Simulation summary

[r²SCAN+rVV10] Ag(001)/PtCoO2(01−12) (delafossite type): work of separation = 1.64 J/m², work of adhesion (at most twice the metal's surface energy) = 1.64 J/m², contact angle = 74 degrees, spacing = 1.95 Å